rev-vdW-DF2 gives ring-C6 adsorbed on Al/Ir-terminated IrAl(110) (ring-C6: a ring of bare carbon atoms) a shortest bond from adsorbate C to surface Al of 2.08 Å, a shortest bond from adsorbate C to surface Ir of 2.10 Å and a longest C-C bond length within the adsorbate of 1.49 Å. ωB97M-V with measured sublimation enthalpies and rev-vdW-DF2's formation energy of the solid predicts that MoSi$_2$(s) formation via MoCl$_4$(g) + 2 Si$_2$H$_6$(g) → MoSi$_2$(s) + 2 SiCl$_2$(g) + 6 H$_2$(g) (remark: this method missed its lab check) has a reaction enthalpy at 298 K of -2.97 eV. r2SCAN meta-GGA gives the Ge–B complex (GeSi–BSi) in alpha-quartz SiO$_2$ (charge -1, atom: B with 4 O at 1.47 to 1.49 Å, part of the defect) a Bader charge of B (ground state) of 2.44 e. r2SCAN meta-GGA predicts that monoclinic (P21/c) HfO2 with In on 6.25% of the cation sites and compensating vacancies on 1.56% of the O sites (clamped to the polar phase's (111) plane at +2% biaxial strain, in its own lowest orientation, one quasi-random Hf30In2O63 cell) (remark: not checked against measurements) has a shortest edge of the pseudocubic cell of 4.959 Å, a middle edge of the pseudocubic cell of 5.132 Å and a longest edge of the pseudocubic cell of 5.308 Å. G₀W₀@r2SCAN + r2SCAN relaxation energies predicts that Zr substituting for Be (ZrBe) in bromellite (BeO) (remark: less sure for a partly filled d or f shell; an unsure finite-size correction; the host's gap may be too narrow; not converged with the cell's size; not checked against measurements) has a transition level above valence band (+2/+1) of 5.90 eV and a transition level above valence band (-2/-4) of 9.80 eV. r2SCAN meta-GGA predicts that a Ga atom (bonded to 4 O at 1.82 to 1.89 Å) in low-density amorphous InGaZnO$_4$ (5.24 g/cm³) (undefected host, quenched structure no. 8) (remark: such values missed their lab check; a learned potential made the glass) has a quadrupole coupling C_Q of ⁷¹Ga of 11.2 MHz and a field-gradient asymmetry η of 0.87. CCSD(T)//ωB97X-D3(BJ) gives the gas-phase EI fragmentation pathway RuF₃ + e⁻ → RuF₂ + F⁺ + 2e⁻ (remark: not checked against measurements) a thermochemical threshold energy at 0 K of 20.43 eV. HSE06+D3(BJ)//r2SCAN+rVV10 predicts that an adsorbed Ru monomer on fully H-capped Si(110) (one H per topmost Si) (with any surface reaction taken into account) (remark: the same calculation in r2SCAN+rVV10 missed its lab check; it reacts with the surface, and a lower structure may well be missing) has a binding energy against the free atom (positive if bound) of 3.98 eV. r2SCAN+rVV10 predicts that zinc blende GaN with Mg on 25% of the cation sites and Zr on 25% of the cation sites (stress-free, one quasi-random Ga24Mg12Zr12N48 cell) (remark: not checked against measurements) has an energy relative to the wurtzite phase of 66.3 meV per formula unit. r2SCAN+rVV10 predicts that Fe on Ir(110) in pseudomorphic registry (3 ML coverage) has a work function of 4.05 eV, a shortest distance from the first layer to substrate Ir of 2.57 Å, a Bader charge per atom of the first layer of 0.42 e, a magnitude of the top layer's Hirshfeld spin moment per atom of 3.21 μB and a top layer's d-band centre relative to the Fermi level of -1.35 eV. r2SCAN ΔSCF on r2SCAN+rVV10 geometries predicts that a C atom (bonded to H, 2 C and Ru; the lower in binding energy of 2 such; one of 4 alike) of gaseous bis(ethylcyclopentadienyl)ruthenium (Ru(EtCp)2) (isolated molecule) (remark: its lab check passed, but lacked some of these elements) has a core-level C 1s binding energy (from the vacuum level, calibrated to one measured line) of 289.76 eV, a core-level C 1s binding-energy shift (relative to C bonded to 4 H in gaseous CH4) of -1.08 eV, an initial-state part of the C 1s shift (relative to C bonded to 4 H in gaseous CH4) of 0.74 eV and a final-state (screening) part of the C 1s shift (relative to C bonded to 4 H in gaseous CH4) of -1.82 eV. HSE06 + Boltzmann transport with a constant mean free path gives orthorhombic IrZrSi (Pnma) (r2SCAN cell and atomic positions, with c > a > b) (remark: the same calculation in r2SCAN missed its lab check; the mean Hall coefficient's sign depends on the scattering that is assumed) an apparent carrier density from the size of the mean Hall coefficient at 295 K of 24.3 ×10²² cm⁻³ and a Hall mobility at 295 K per nm of mean free path of 0.135 cm²/(V s).